| Compound | Symmetry | Case | Method | Remark | Result |
|---|---|---|---|---|---|
| near-interface V_C at SiO2/4H-SiC(1-100) | - | 2.0 Å into the 4H-SiC from interface 1, at a site bonded to 4 Si, Fermi level at the VBM of 4H-SiC, against graphite | HISS | one site in one model; not checked against measurements | formation energy of the 0 charge state 5.15 eV; formation energy of the -1 charge state 8.43 eV; formation energy of the -2 charge state 11.69 eV |
| cubic gallium nitride | F-43m | under uniaxial tension along [110], all other stress components relaxed | r²SCAN | not checked against measurements | engineering tensile strain at peak stress 27.5 % |
| reaction Al(N(CH3)2)(acac)* → Al(N(CH3)2)* + acac* on Al-terminated NiAl(100) | - | acac: acetylacetonate | harmonic transition-state theory on optB88-vdW//rev-vdW-DF2 | the same calculation in rev-vdW-DF2 missed its lab check on barriers | lg(k_fwd/s⁻¹) at 200 °C 2.2; lg(k_fwd/s⁻¹) at 300 °C 4.2; lg(k_fwd/s⁻¹) at 400 °C 5.7; log10 of the reverse rate constant in s⁻¹ at 300 °C, per site at unit coverages 6.1 |
| initially bare Al(111), then modified (added O: 10.9 per nm²) | - | recoil ejection of O from the surface, kick along the outward normal to the O atom, which has 3 O-Al bonds to the surface and lies 0.02 Å below the highest atom, 0.83 nm² cell at 0 K | PBEsol on r2SCAN geometries | the same calculation in r2SCAN missed its lab check on differences between elements' cohesive energies | neutral O removal energy at frozen geometry 8.69 eV |